Computed values

PBE0-D3(BJ) gives the gas-phase reaction Zr(NEtMe)(OMe)3 → Zr(NHMe)(OMe)3 + C2H4 (remark: not checked against measurements) a ΔrH(298 K) of 98.8 kJ/mol and an entropy of reaction at 298 K and 1 bar of 177 J/(mol K).